First-principles data

| formula | case | functional | lowest optical phonon frequency at Γ (imaginary shown as negative) [cm-1] |
|---|---|---|---|
| ZrS2 | two-dimensional structure, constrained to the ZrSe2 lattice | MACE-MPA-0 (machine-learned potential) | 130.1 |